Simulation summary

hydroxylated m-HfO2(-111) (2.3 terminal OH/nm², 2.3 bridging OH/nm²), reaction O-H* + MoF6 → O-MoF5* + HF (with that O pulled off the surface), surface cell area 1.31 nm², p = 10 Pa
functional: transition-state theory on ωB97M-V//r²SCAN+rVV10
remark: r2SCAN+rVV10 missed its lab check on sticking probabilities; a lower path may exist; includes a rearrangement of the surface; the adsorbed and transition states count from slightly different forms of the surface; the adsorbed molecule has a nearly broken bond; with estimated vibrations
Arrhenius activation energy of the reaction from the adsorbed state (250 °C): 0.64 eV
log10 of the rate constant of the reaction from the adsorbed state in s⁻¹ (250 °C): 7.0